[RPBE on rescaled r2SCAN geometries] MoSi2 (I4/mmm) (remark: not checked against measurements): bulk ballistic conductance per unit area along [110] at 300 K = 0.116 ×10¹⁵ S/m²
[DFT (r2SCAN)] IrAl (Pm-3m), free-standing 0.64 nm thick (110) film, 3 atomic layers, with 7.9 O atoms/nm² adsorbed in an ordered layer on the top face: O height above the topmost atom of the film = 0.87 Å, minimum distance between adsorbed O and its nearest Al neighbor = 1.80 Å, minimum distance between adsorbed O and its nearest Ir neighbor = 2.18 Å
[harmonic transition-state theory on r2SCAN+rVV10//rev-vdW-DF2] reaction Ru(EtCp)(dmpd)* → Ru(cyclo[C(CHCH3)CHCHCHCH])(dmpd)* + H* on Ru(0001) precovered with 1.3 dmpd per nm², 1.59 nm² cell, dmpd: 2,4-dimethylpentadienyl (remark: the same calculation in rev-vdW-DF2 missed its lab check on clean surfaces' barriers; any barrier to entering the layer is left out; may be too fast, as any rise to the separated fragments isn't counted): decadic logarithm of the reactive sticking coefficient at 300 °C in the absence of blocking by the layer = 0.0
[PBE0-D3(BJ) on r2SCAN+rVV10 geometries] amorphous InGaZnO4, reaction Zn-O + H2O → Zn-OH + H-O of one molecule with one Zn-O bond, at one 1.89 Å bond picked as typical, with the attacked Zn bonded to 4 O, and the leaving O to 2 Ga and 1 Zn at angles of 114° and 128° to the bond (remark: a learned potential made the glass): calculated zone-center band gap of the bare supercell before adding the molecule = 3.34 eV, calculated Γ-point band gap of the supercell in the pre-reaction complex = 3.46 eV
[harmonic transition-state theory on rev-vdW-DF2] loss of one H atom from adsorbed NH2 to the surface, forming NH* and H*, on Si-terminated TiSi2 (C54) (111) (remark: this method missed its lab check on barriers): log10 of the forward rate constant in s⁻¹ at 200 °C = 2.9, log10 of the forward rate constant in s⁻¹ at 300 °C = 4.7, log10 of the forward rate constant in s⁻¹ at 400 °C = 6.0, log10 of the reverse reaction rate per site in s⁻¹ at unit coverages and 300 °C = 4.1
[PBEsol on HSE06 geometries] diamond cubic Si (Fd-3m), Au on Si's site next to B on Si's site, charge 0, spin 1, about C1 symmetry, nucleus: Si with 4 Si at 2.35 to 2.39 Å, 3.6 Å from the atom with the most spin (remark: the ground state is unsure; the isotropic part lacks core polarization): isotropic ²⁹Si hyperfine parameter A_iso = -17.6 MHz, anisotropic ²⁹Si hyperfine constant b (A∥ = a + 2b) = -2.88 MHz
[ωB97X-D3(BJ)] gaseous CFClBrI⁺, doublet, cation of: bromochlorofluoroiodomethane: vibrational zero-point energy = 0.272 eV, lowest harmonic frequency = 151 cm⁻¹, highest harmonic vibrational frequency = 1206 cm⁻¹
[r2SCAN on r2SCAN+rVV10 geometries] amorphous Al2O3 with 7.2 OH groups/nm², C atom (bonded to H and 2 C; C-C 1.38 to 1.43 Å; one of 4 alike) of intact adsorbed MgCp2, coverage 0.90 per nm² (remark: one small patch, and a learned potential made the glass; the surface is metastable, as it has a lower form; partly dissociated, with a bond stretched by over 18%; a bond of the surface opens): Q_Bader of C (ground state) = -0.11 e, QTAIM charge of C in the presence of the core hole, including the hole's charge = -1.25 e, number of electrons gained by the adsorbate on core-hole formation from Bader analysis, which overestimates the charge transfer = 0.13, full span of initial-state C 1s XPS shifts within the set of like atoms (highest − lowest) = 0.20 eV
[r2SCAN-D4//ωB97X-D3(BJ)] dissociative electron attachment to gas-phase CH2NH2 yielding H⁻ and NH2CH, parent molecule: aminomethyl radical (remark: not checked against measurements): thermochemical reaction threshold ΔE(0 K) = 2.66 eV
[HSE06-D3(BJ)//r2SCAN+rVV10] amorphous SiO2 with 4.1 OH/nm², ZrCl4 adsorbed on a full inhibitor layer of (dimethylamino)trimethylsilane (bound by SiMe3(NMe2) + H* → SiC3H9* + C2H7N; 2.8 per nm²), 1.45 nm² cell (remark: not checked against measurements; one patch of a glass that a learned potential made; the slab has a lower form): adsorption energy of the intact molecule, negative when bound = -0.70 eV
[r2SCAN with HSE06 band edges] GeSi3 (P-4m2, #115), point defect Ir_Ge, an ordered alloy, in the growth that favours it most, with chemical potentials relative to the elements of -1.78 eV for Ir and 0 eV for Ge (remark: the defect may not keep this charge in a larger cell; not checked against measurements): formation energy at the VBM for charge state -2 = 4.45 eV
[DFT-PBEsol] Lu3NiGa5 (P-62m, #189), r2SCAN structure: Sharvin conductance per unit area through the (0001) plane = 0.275 ×10¹⁵ S/m², Sharvin conductance per unit area through the (10-10) plane = 0.274 ×10¹⁵ S/m², Sharvin conductance per unit area through the (11-20) plane = 0.267 ×10¹⁵ S/m², Sharvin conductance per unit area through the (10-11) plane = 0.297 ×10¹⁵ S/m²
[r2SCAN on r2SCAN+rVV10 geometries] amorphous HfO2 with 6.7 OH groups/nm², O atom (bonded to H and C, and to Hf of the surface) of intact adsorbed iPrOH, coverage 0.84 per nm² (remark: one small patch, and a learned potential made the glass): Q_Bader of O (ground state) = -1.21 e, QTAIM charge of O in the presence of the core hole, including the hole's charge = -0.75 e, number of electrons gained by the adsorbate on core-hole formation from Bader analysis, which overestimates the charge transfer = 0.16
[ωB97M-V//ωB97X-D3(BJ)] gas-phase dissociation In(OiPr)2⁺ → In(OiPr) + OiPr⁺ (rearranged) (remark: not checked against measurements; the ion is at best metastable): ΔE of dissociation at 0 K = -0.09 eV
[r2SCAN ΔSCF on r2SCAN+rVV10 geometries] AlN(0001), with NH2 on three in four of the top Al atoms and NH3 on the rest, surface N atom (bonded to 2 H, and to Si of the adsorbate; donating an H bond to N; 2.8 Å above the adsorbate-free surface's top heavy atom) beside reacted Si2Cl6 (split into Cl5H2NSi2 (with NH2 from the slab, with no bond to the surface) and Cl (on Al)), coverage 1.00 per nm² (remark: its lab check passed, but had no case like this; the slab has an unscreened polarization field; the slab's own field lowers the top's lines by roughly 0.55 eV against the substrate's; other products may be lower): N 1s binding energy (referenced to the vacuum level of the adsorbate-free surface, calibrated to one measured line) = 402.74 eV, nitrogen 1s core-electron binding energy shift (ΔCEBE) from the same level in the substrate = 2.04 eV, N 1s XPS shift due to initial-state effects, measured from the substrate's own peak = 0.93 eV
[DFT-PBEsol] HfSiO4 (I41/amd), interstitial N, in the lowest form on its migration path (remark: a rival form or path lies close; not checked against measurements): lowest principal elastic dipole moment at charge -3 and E_F = E_v (positive sign: defect expands the lattice) = 3.6 eV, P_2 (principal elastic dipole components ordered P_1 ≤ P_2 ≤ P_3, positive = expansive), q = -3, E_F = E_VBM = 5.6 eV, maximum eigenvalue of the elastic dipole tensor P_ij for q = -3 and E_F = E_VBM (positive = expansive) = 18.1 eV